Computed values

tetragonal NiCuAl2 [P4/mmm, #123] | DFT (LDA) | near-Fermi-level density of states (DOS, window half-width ≈ 0.2 eV) 0.216 states/eV per atom | average vF 10.02 10⁵ m/s
monoclinic PdCu4Al4Sn [Cm, #8] | DFT-PBEsol | shortest center-to-vertex distance in the Al coordination polyhedron 2.389 angstrom | longest Al bond length in the first coordination shell 3.177 angstrom
cubic perovskite lanthanum titanium trioxide, fixed InTiO3 cell | DFT-PBE | near-Fermi-level density of states (DOS, window half-width ≈ 0.2 eV) 0.408 states/eV per atom
cubic NiPtCuAl [F-43m, #216] | r2SCAN+rVV10 (remark: doubtful: it includes the strain energy of another functional's geometry) | formation energy from the elements -0.46 eV per atom